{"compound": "α-cristobalite SiO2(101) with 4.9 single silanols per nm²", "system": "reaction O-Fe(C5H5)* + H2O + H2O → O-Fe(OH)* + CpH + H2O (co-reactant's ligand exchange; following O-H* + FeCp2 → O-Fe(C5H5)* + CpH; the grafted Fe is bonded to one O and one OH of the surface), 1.63 nm² cell", "method": "r²SCAN+rVV10", "zero-point vibrational contribution to the activation energy out of the adsorbed precursor state [eV]": -0.14, "zero-point energy correction to the transition-state energy relative to the separated reactants [eV]": 0.07, "zero-point correction to the co-adsorption energy of both molecules before reaction [eV]": 0.21, "ZPE(separated products) − ZPE(separated reactants) [eV]": 0.02}
{"compound": "freestanding (112)-oriented tetragonal HfO2 (P42/nmc) thin film with a thickness of 8 cation layers", "system": "indices based on a 3.6 × 3.6 × 5.2 Å unit cell, F substituted for 3 O per 36 Å² on each face, 2 F per O removed", "method": "r²SCAN+rVV10", "remark": "not checked against measurements; it may have no barrier to the lower form; only metastable", "d_7,8 (cation layers numbered from the higher-E_vac surface) [Å]": 1.758}